Simulation summary

Within r²SCAN, LiB₃O₅ (No. 33) is found to have a formation energy of -2.55 eV/atom. In experiments on LiB3O5 (orthorhombic, Pna21), the formation enthalpy is -2335.9 kJ/mol (298 K). LaF₃ (No. 62) was studied in HSE, where its calculated least direct gap equals 9.74 eV. When LaF3 (P-3c1) is measured, the band gap is 9.7 eV. AuCuCs₂Se₆ (No. 5) was studied in r²SCAN, where its net magnetic moment equals 0.00 μB/atom. Within r²SCAN, Li2NiO3 (Immm) is found to have a formation energy of -1.56 eV/atom. Within r²SCAN, Ti₂B₅ (No. 166) is found to have a formation energy of -0.55 eV/atom. Within r²SCAN, Ga₂Fe (No. 139) is found to have a volume of 15.6 Å³/atom. Within r²SCAN+rVV10, GaGdLi₂Se₄ (No. 121) is found to have a formation energy of -1.38 eV/atom. Within r²SCAN, LaTiBO5 (P31) is found to have a net magnetic moment of 0.00 μB/atom.